Calculated properties

Compound & System & Functional & Remark & Isotropic ⁶⁹Ga hyperfine interaction A$_{iso}$ [MHz] & Smallest-magnitude principal component of the ⁶⁹Ga HFC tensor [MHz] & Gallium-69 principal hyperfine parameter A of intermediate magnitude [MHz] & Principal ⁶⁹Ga hyperfine coupling constant of largest magnitude [MHz] \\
\hline
amorphous phase of InGaZnO$_{4}$ (3 K/ps quench) & Ga atom (neighbours O at 1.87, 1.88 and 1.97 Å; nearest metal Zn at 3.06 Å; 1.84 Å from the defect) with the most spin in its sphere at an O vacancy (charge +1; the missing O was bonded to 1 In, 1 Ga and 2 Zn; nearest metals Ga at 1.8 Å, Zn at 1.9 Å, In at 2.5 Å, Zn at 2.8 Å and Ga at 3.6 Å) & r²SCAN & not checked against measurements; a learned potential made the glass; it may ionize in a larger cell; this method's Ga and In couplings were 30 to 70% too small in two measured radicals; the isotropic part lacks core polarization; this form is never the stable one in HSE06 & 2435 & 2380 & 2381 & 2544 \\
amorphous In-Ga-Zn oxide (In:Ga:Zn = 1:3:2) & Ga atom (neighbours O at 1.80, 1.83, 1.87 and 1.91 Å; nearest metal Zn at 3.05 Å; 4.17 Å from the defect) at an O vacancy (charge +1; the missing O was bonded to 1 In, 1 Ga and 1 Zn; nearest metals Ga at 1.7 Å, Zn at 2.0 Å, In at 2.5 Å, Ga at 3.1 Å and In at 3.5 Å) & HSE06 on r2SCAN geometries & not checked against measurements; a learned potential made the glass; this method's Ga and In couplings were 30 to 70% too small in two measured radicals; the isotropic part lacks core polarization; this form is never the stable one in HSE06 & 51.4 & 47.3 & 47.5 & 59.3 \\
amorphous 1:2:1 indium-gallium-zinc oxide & Ga atom (neighbours O at 1.88, 1.89 and 1.91 Å; nearest metal Zn at 2.82 Å; 1.59 Å from the defect) with the most spin in its sphere at an O vacancy (charge +1; the missing O was bonded to 1 In and 2 Ga; nearest metals Ga at 1.6 Å, Ga at 2.8 Å, In at 2.8 Å, In at 2.9 Å and Zn at 3.2 Å) & LAK on r2SCAN geometries & not checked against measurements; a learned potential made the glass; the isotropic part lacks core polarization; this form is never the stable one in HSE06 & 3357 & 3274 & 3276 & 3520 \\
Ga$_{2}$O$_{3}$ with an amorphous structure & Ga atom (neighbours O at 1.92, 1.93, 1.94, 1.96 and 2.01 Å; nearest metal Ga at 2.92 Å; 5.17 Å from the defect) at an O vacancy (charge +1; the missing O was bonded to 3 Ga; nearest metals Ga at 1.9 Å, Ga at 2.4 Å, Ga at 3.0 Å, Ga at 3.2 Å and Ga at 3.7 Å) & LAK on r2SCAN geometries & not checked against measurements; a learned potential made the glass; the isotropic part lacks core polarization; this form is never the stable one in HSE06 & 80.2 & 77.3 & 77.8 & 85.7 \\
non-crystalline Ga-Zn oxide of metal composition Ga:Zn = 2:1 & Ga atom (neighbours O at 1.82, 1.85, 1.89 and 1.96 Å; nearest metal Zn at 2.87 Å; 1.78 Å from the defect) at an O vacancy (charge +1; the missing O was bonded to 3 Ga; nearest metals Ga at 1.6 Å, Ga at 1.8 Å, Ga at 1.9 Å, Ga at 3.3 Å and Zn at 3.5 Å) & r²SCAN & not checked against measurements; a learned potential made the glass; it may ionize in a larger cell; this method's Ga and In couplings were 30 to 70% too small in two measured radicals; the isotropic part lacks core polarization; this form is never the stable one in HSE06 & 169 & 165 & 166 & 176 \\
non-crystalline Ga-Zn oxide of metal composition Ga:Zn = 1:2 & Ga atom (neighbours O at 1.79, 1.82 and 1.86 Å; nearest metal Zn at 3.16 Å; 1.85 Å from the defect) with the most spin in its sphere at an O vacancy (charge +1; the missing O was bonded to 1 Ga and 2 Zn; nearest metals Ga at 1.9 Å, Zn at 2.2 Å, Zn at 2.3 Å, Zn at 3.3 Å and Zn at 3.4 Å) & r²SCAN & not checked against measurements; a learned potential made the glass; this method's Ga and In couplings were 30 to 70% too small in two measured radicals; the isotropic part lacks core polarization; this form is never the stable one in HSE06 & 1394 & 1332 & 1334 & 1516 \\
non-crystalline Ga-Zn oxide of metal composition Ga:Zn = 1:1 & Ga atom (neighbours O at 1.84, 1.90 and 1.91 Å; nearest metal Zn at 2.74 Å; 1.82 Å from the defect) with the most spin in its sphere at an O vacancy (charge +1; the missing O was bonded to 2 Ga and 1 Zn; nearest metals Zn at 1.5 Å, Ga at 1.8 Å, Ga at 3.0 Å, Ga at 3.1 Å and Ga at 3.3 Å) & r²SCAN & not checked against measurements; a learned potential made the glass; this method's Ga and In couplings were 30 to 70% too small in two measured radicals; the isotropic part lacks core polarization; this form is never the stable one in HSE06 & 2183 & 2120 & 2121 & 2306 \\
non-crystalline Ga-Zn oxide of metal composition Ga:Zn = 5:1 & Ga atom (neighbours O at 1.82, 1.87, 1.94 and 1.97 Å; nearest metal Ga at 2.84 Å; 1.64 Å from the defect) at an O vacancy holding one H (charge 0; as H on metal; the missing O was bonded to 3 Ga; nearest metals Ga at 1.6 Å, Ga at 1.7 Å, Ga at 1.9 Å, Zn at 3.2 Å and Ga at 3.3 Å) & LAK on r2SCAN geometries & not checked against measurements; a learned potential made the glass; the isotropic part lacks core polarization; this form is never the stable one in HSE06 & 651 & 619 & 620 & 714 \\
non-crystalline In-Ga oxide of metal composition In:Ga = 1:5 & Ga atom (neighbours O at 1.83, 1.84, 1.85 and 1.85 Å; nearest metal Ga at 2.85 Å; 4.64 Å from the defect) at an O vacancy (charge +1; the missing O was bonded to 3 Ga; nearest metals Ga at 1.7 Å, Ga at 1.8 Å, Ga at 2.3 Å, Ga at 2.7 Å and Ga at 3.4 Å) & HSE06 on r2SCAN geometries & not checked against measurements; a learned potential made the glass; the structure isn't a minimum in HSE06; this method's Ga and In couplings were 30 to 70% too small in two measured radicals; the isotropic part lacks core polarization; this form is never the stable one in HSE06 & 44.4 & 42.2 & 42.4 & 48.5 \\